First-principles data

DFT-LDA gives tetragonal Cu₅NiSb₂ (space group I4/mmm, #139) (remark: doubtful: it includes the strain energy of another functional's geometry) a formation energy of 0.14 eV/atom. DFT (PBEsol) predicts that Ti3InS6 (space group R-3) has a formation energy of -1.28 eV/atom. SG4 predicts that rhombohedral BaSr₂Mg₂In₂ (space group R3̄m, #166) (remark: doubtful: it includes the strain energy of another functional's geometry) has a formation energy of -0.25 eV/atom. TM predicts that monoclinic Ti₅Se₃S (space group Cm, #8) (remark: doubtful: it includes the strain energy of another functional's geometry) has a formation energy of -1.20 eV/atom. HSE06 hybrid DFT predicts that Y6Ga2O (space group Fm-3m) (remark: doubtful: it includes the strain energy of another functional's geometry) has a formation energy of -0.91 eV/atom. DFT (PBEsol) predicts that tetragonal CrCo₄ (space group I4/m, #87) (remark: doubtful) has a formation energy of 0.05 eV/atom. PET-OMat-S (machine-learned potential) predicts that orthorhombic Ni₃PdCu₈Si₄ (space group Immm, #71) has a formation energy of -0.18 eV/atom. PET-OMat-S (machine-learned potential) predicts that trigonal TiTaC (space group P3m1, #156) has a formation energy of -0.64 eV/atom. HSE06 hybrid DFT predicts that tetragonal LaCoSi₃ (space group I4mm, #107) (remark: doubtful: it includes the strain energy of another functional's geometry) has a formation energy of -0.60 eV/atom. rMS-RPBEl predicts that monoclinic ordered Hf₀.₂₅Zr₀.₇₅SeTe (space group Cm, #8) (remark: doubtful: it includes the strain energy of another functional's geometry) has a formation energy of -1.09 eV/atom. DFT-LDA gives hexagonal Ca₃CuIn₃Si₂ (space group P6̄2m, #189) (remark: doubtful: it includes the strain energy of another functional's geometry) a formation energy of -0.45 eV/atom. HSE06 hybrid DFT predicts that monoclinic Co₈Pt₃ (space group C2/m, #12) (remark: doubtful: it includes the strain energy of another functional's geometry) has a formation energy of -0.29 eV/atom.